{"formula": "amorphous SiO2 with a surface OH density of 4.1 nm⁻²", "case": "band of the wag of CH2 bonded to C and N (one mode per cell) at the reacting site after the step (O)2Hf(NEtMe)2* + H2O → (O)2Hf(NEtMe)(OH)* + HNEtMe (earlier: Hf(NEtMe)4 binds at O-H and loses NEtMe as HNEtMe, then the grafted group loses NEtMe as HNEtMe to another O-H), computational cell 1.5 nm² in area", "xc": "r2SCAN+rVV10", "remark": "one small patch, and a learned potential made the glass; the product may have lower forms", "contribution of the assigned motion to the band [%]": 69}